r2SCAN+D3(BJ)-ATM gives SiO2 (I-42d, No. 122) a highest zone-centre vibration of the computed cell of 1122 cm⁻¹. GGA-PBEsol predicts that Mg3Sc4Al (P4/mmm) has a density of states within about 0.2 eV of the Fermi level of 0.984 states/eV per atom, a shear modulus (Hill average) of 32.58 GPa, a Young's modulus (Hill average) of 82.16 GPa, an elastic constant C11 of 76.07 GPa, an elastic constant C12 of 46.04 GPa and an elastic constant C13 of 50.82 GPa. GFN1-xTB (tight binding) gives ordered PbSe0.25Te0.75 (P4/mmm, No. 123) (-3% isotropic strain within the (110) plane) an energy relative to the unstrained cell of 52.53 meV/atom and a mean in-plane stress, positive in tension of -10.39 GPa. PET-OMat-S (machine-learned potential) gives CuNiH3 (copper nickel hydride) (Pm-3m, No. 221) (remark: without LO-TO splitting) a top optical phonon of 1675 cm⁻¹. PBEsol+DMFT predicts that CrAl3 intermetallic (I4/mmm, No. 139) has a largest lasting moment of a d shell in the paramagnet of 1.704 μB and a largest instantaneous moment of a d shell of 2.506 μB. WC gives Au3VSe4 (P-43m) (+1.5% biaxial strain in the (110) plane) a theoretical band gap of 0.41 eV. GGA-PBEsol gives Sn2Ge2Te5Se3 (P1, No. 1) a mean distance from Te to its 2 nearest neighbours of 2.694 Å. SevenNet-l3i5 (machine-learned potential) predicts that Ni6AgSb (nickel silver antimonide) (P-6m2, No. 187) (remark: without LO-TO splitting) has a top optical phonon of 258 cm⁻¹. PBEsol+SOC gives Cu2NiZrO4 (P2/m) a net moment of 0.25 μB per atom. r²SCAN gives LaLuY2O6 (Pm) (-0.5% uniaxial strain along [100]) a volume of 14.0 Å³ per atom. AM05 predicts that Zn2TaN3 (Cmc21) has a volume of 12.5 Å³ per atom. HSE gives rhombohedral Al4C3 (uniaxial strain ε = -1.5% along [1-100]) a theoretical band gap of 1.98 eV. In the lab, unstrained Al4C3 (R-3m) shows a band gap of 3.0 eV (approximate value). r²SCAN gives gahnite (Al2ZnO4) (-1.5% isotropic strain within the (001) plane) a theoretical smallest direct gap of 4.875 eV. PET-OMat-S (machine-learned potential) predicts that Al2NP (P3m1) (+0.8% biaxial strain in the (11-20) plane) (remark: without LO-TO splitting) has a top optical phonon of 618 cm⁻¹. r2SCANh predicts that InGaAlN3 (indium gallium aluminum nitride) (P3m1, No. 156) (P = 5 GPa) has a theoretical band gap of 1.96 eV. GGA-PBEsol predicts that TlNaCdO2 (thallium sodium cadmium oxide) (C2/m, No. 12) has a lowest optical phonon at the zone centre (negative if imaginary) of 35.20 cm⁻¹. HSE gives Cd5Cu (P-3m1) a lowest optical phonon at the zone centre (negative if imaginary) of 16.35 cm⁻¹. HSE gives HfW intermetallic (P4/nmm, No. 129) a theoretical band gap of 0.00 eV. DFT-LDA predicts that Ga4InP2Sb3 (R3m, No. 160) (P = 2 GPa) has a density of states within about 0.2 eV of the Fermi level of 0.033 states/eV per atom. rSCAN gives ordered Mg0.8Zn0.2O (I4/m, No. 87) (remark: doubtful: it includes the strain energy of another functional's geometry) an energy of formation of -2.77 eV per atom. HSE predicts that FrKAg2Te2 (P-3m1) has a theoretical smallest direct gap of 1.207 eV and a hole mass (harmonic mean over directions) of 0.213 m_e. MS-PBEl predicts that Nb2Pd intermetallic (P4/nmm, No. 129) has a density of states within about 0.2 eV of the Fermi level of 0.804 states/eV per atom. GGA-PBEsol predicts that CdHg2Zn2Se5 (cadmium mercury zinc selenide) (Imm2, No. 44) has a lowest optical phonon at the zone centre (negative if imaginary) of 16.80 cm⁻¹, a mean lattice thermal conductivity at 300 K of 1.246 W/(m K) and a mean lattice thermal conductivity at 300 K with a single isotope of each element of 1.264 W/(m K). r²SCAN predicts that BaSn2Te3 (barium tin telluride) (C2/c, No. 15) has an energy of formation of -0.80 eV per atom.